Calculated properties

compound  symmetry  case  functional  remark  γ_surf [J m⁻²]
CrB-type YGe (010)  -  film 10.8 angstroms in thickness  PBE  -  0.95
W5Mo2  C2/m  (001) surface, 15.8 Å film  EAM (force field)  -  2.71
PtZrSi2 (010)  Pmc2_1  film 6.9 angstroms in thickness  revPBE  doubtful: it includes the strain energy of another functional's geometry  2.30
rutile-type IrO2 (001)  -  film 6.3 angstroms in thickness  PBEsol  -  2.59